crystal & symmetry & system & functional & remark & net spin moment of the cell [μB] \\
\hline
Fr$_{2}$LiInCl$_{6}$ & Fm$\bar{3}$m & neutral Li monovacancy, cell size N$_{atoms}$ = 40 & DFT-r2SCAN & doubtful & 0.991 \\